Calculated properties

crystal, symmetry, system, method, remark, result
magnesium mercury tungsten nitride (MgHg2WN4), #121, -, DFT (PBEsol), doubtful: the gap is so narrow that the bands may be inverted, electron effective mass 0.36 m_0
hafnium aluminum selenide (HfAlSe), #129, -, DFT (PBEsol), -, volume per atom 18.8 Å³/atom
AgCdCuGeS2Te2, #5, -, hybrid DFT (HSE06), -, electron effective mass 0.12 m_0
strontium ruthenium indium oxide (Sr2RuInO6), #225, lattice parameters set to Sr2RuAlO6 values, DFT (PBEsol), -, minimum optical phonon frequency ω_min at the Γ point (imaginary modes negative) -226.6 1/cm
intermetallic Pd2NiGa, #123, -, PET-OMat-S (machine-learned potential), -, G_H 57.75 GPa; VRH Young's modulus 154.8 GPa; elastic constant C11 228.3 GPa; elastic constant C12 123.2 GPa; elastic constant C13 140.3 GPa; elastic constant C33 194.9 GPa
intermetallic IrIn2, #225, -, DFT (r2SCAN), -, bulk modulus B_0 121 GPa
CHf2N2Nb, #139, -, DFT (PBEsol), -, volume per atom 11.3 Å³/atom
magnesium cyanamide (MgCN2), #166, under uniaxial strain of -2.4% in the [11-20] direction, DFT (PBEsol), -, calculated direct band gap 4.542 eV
AlAs3B2InP, #8, -, AM05, doubtful: it includes the strain energy of another functional's geometry, alloy formation enthalpy from the Cm parent compounds In2B2PAs3 and Al2B2PAs3 -5.694 meV per atom
GePbPt2Zr2, #160, -, DFT (PBEsol), -, elastic constant C13 98.85 GPa; elastic constant C33 237.2 GPa; elastic constant C44 56.84 GPa; Hill-averaged Poisson ratio 0.316; polycrystalline longitudinal sound velocity 4.451 km/s; polycrystalline transverse sound velocity 2.307 km/s
AgBSe2, #9, under an applied pressure of 4 GPa, DFT (PBEsol), doubtful, static dielectric constant ε_0 13.2
tantalum niobium silicide (Ta2NbSi2), #127, -, DFT (PBEsol), without LO-TO splitting, top zone-centre optical mode 472 1/cm
intermetallic AgIn2Sn, #8, -, DFT (PBEsol), -, minimum optical phonon frequency ω_min at the Γ point (imaginary modes negative) 21.45 1/cm
intermetallic Ca2RuZn3, #166, -, hybrid DFT (HSE06), without LO-TO splitting, top zone-centre optical mode 220 1/cm
intermetallic MgTiAgIn, #99, -, SG4, without LO-TO splitting, top zone-centre optical mode 223 1/cm
Hg5S2Te4Zn, #156, -, Stillinger-Weber (force field), -, bulk modulus B_0 50 GPa
intermetallic YAu2Sn, #139, -, AM05, -, volume per atom 20.8 Å³/atom
lead selenide (Pb5Se7), #12, -, DFT (PBEsol), -, calculated VBM–CBM gap 0.00 eV
Al2Cs2N2S, #12, -, hybrid DFT (HSE06), -, calculated VBM–CBM gap 2.47 eV
NaLiGeF6, P312, -, RS-DDH, -, calculated VBM–CBM gap 12.59 eV
magnesium scandium sulfide (MgScS2), #166, -, AM05, -, volume per atom 17.3 Å³/atom
Au2TiAl, Fm-3m, -, EAM (force field), -, volume per atom 17.9 Å³/atom
Nb3WO6, R3, -, DFT (r2SCAN), -, volume per atom 11.3 Å³/atom
yttrium titanium nitride (YTiN2), #166, -, PET-OMat-S (machine-learned potential), -, volume per atom 11.8 Å³/atom